Computed values

PBE0-D3(BJ)//ωB97X-D3(BJ) predicts that the gas-phase ligand exchange SiHCl3 + Zn(C2H5)2 → SiHCl2CH2CH3 + Zn(C2H5)Cl (remark: not checked against measurements) has a reaction enthalpy at 298 K of -92.9 kJ/mol.
rev-vdW-DF2//PBE0-D3(BJ) predicts that the gas-phase reaction CH2CCH2 → CH2CCH + H has a reaction enthalpy at 298 K of 381.9 kJ/mol.
PW6B95-D3(BJ)//ωB97X-D3(BJ) gives the gas-phase reaction Pt(CH$_{2}$CHCH$_{2}$)$_{2}$ + CH$_{3}$OH → Pt(CH$_{2}$CHCH$_{2}$)(CH$_{3}$O) + CH$_{3}$CHCH$_{2}$ (remark: the same calculation in ωB97M-V missed its lab check on transition metals' reaction enthalpies) a reaction enthalpy at 298 K of 65.5 kJ/mol.
ωB97M-V//PBE0-D3(BJ) predicts that the gas-phase reaction BiI3 + NH3 → BiI2(NH2) + HI (remark: not checked against measurements) has a reaction enthalpy at 298 K of 115.3 kJ/mol, a Gibbs energy of reaction at 298 K and 1 bar of 110 kJ/mol, a Gibbs energy of reaction at 500 K and 1 bar of 105 kJ/mol and a Gibbs energy of reaction at 700 K and 1 bar of 99 kJ/mol.
r²SCAN-D4//PBE0-D3(BJ) predicts that the gas-phase reaction GaCl2(NHiPr) → GaCl2(NH2) + propene (remark: not checked against measurements) has a reaction enthalpy at 298 K of 70.5 kJ/mol.
ωB97M-V//PBE0-D3(BJ) in PySCF predicts that the gas-phase reaction Al(dmap)Cl2 → Al(CH3N(CH2)CH3)Cl2 + CH3CHO (dmap: 1-dimethylamino-2-propoxide) (remark: not checked against measurements) has a reaction enthalpy at 298 K of 273.7 kJ/mol.
r²SCAN-D4//ωB97X-D3(BJ) predicts that the gas-phase reaction Si(CH3)3(OCH3) + SiH(OSiH3)3 → SiH(CH3)3 + Si(OCH3)(OSiH3)3 (second reactant: a molecular model of a hydride; surface modeled: silica) (remark: not checked against measurements) has a reaction enthalpy at 298 K of -16.6 kJ/mol.
r²SCAN-D4//PBE0-D3(BJ) gives the gas-phase reaction SiH3(NMe2) → SiH2 + HNMe2 (remark: not checked against measurements) a reaction enthalpy at 298 K of 290.0 kJ/mol.